Within PBEsol, the band of the symmetric Si-Cl stretch of Cl bonded to Si (mixed with the skeletal bend at SiH bonded to two Cl and O; one mode per cell) at the reacting site after the step O-H* + SiHCl3 → O-SiHCl2* + HCl on OH-terminated amorphous SiO$_{2}$ (4.1 OH nm⁻²) (cell area 1.5 nm²) (remark: one small patch, and a learned potential made the glass; the product may have lower forms) is found to have an average length of the stretching bonds of 2.058 Å.

Within r²SCAN+rVV10, the band of the Si-H stretch of SiH bonded to three Si (one mode per cell) at the reacting site after the step GeH4(g) → GeH3* + H* (at neighbouring atoms of two dimers in one row (bare Si and bare Ge)) on clean Si(001)-2×1 (2.4 nm² cell) (remark: the product may have lower forms) is found to have an average length of the stretching bonds of 1.494 Å and a Cartesian interatomic force constant along the bond of 15.9 eV/Å².